{"formula": "the intermediate in the aqueous cleavage of the Zr-O bond of Zr(OH)3-OZr(OH)3 (a cluster model of ZrO2) by F⁻", "case": "3 further explicit waters, etchant at 1 mol/L, a path on which the metal first binds the new group; at this point: with the bond whole and a new group other than water on the metal", "xc": "ωB97M-V/SMD//B3LYP-D4", "Wiberg bond index of the newly formed Zr–F bond": 0.59}